Computed values

r2SCAN meta-GGA run on amorphous oxide with a metal composition of In:Ga:Zn = 5:1:3, In atom (bonded to 5 O and 1 H; to 6 O without the defect; 1.99 Å from the defect) at an O vacancy holding two H (charge 0; as two H on metals; the missing O was bonded to 2 In, 1 Ga and 1 Zn; nearest metals Zn at 2.1 Å, Ga at 2.1 Å, In at 2.2 Å, In at 2.3 Å and In at 3.4 Å) (remark: not checked against measurements; a learned potential made the glass; with the core hole its sign may differ) finished: initial-state In 1s binding-energy shift (relative to its element's mean in the defect-free film) = -0.27 eV, initial-state In 1s binding-energy shift (relative to the same atom without the defect) = 0.07 eV